{"formula": "K2FeCl5·H2O", "sg": "Pnma", "xc": "r²SCAN+U", "size of the H NMR quadrupolar coupling CQ [MHz]": 0.250, "highest ν_NQR(H) [MHz]": 0.196}
{"formula": "Zr2NiAl", "sg": "P-1", "xc": "r2SCAN", "size of the Al NMR quadrupolar coupling CQ [MHz]": 5.59, "highest ν_NQR(Al) [MHz]": 1.68}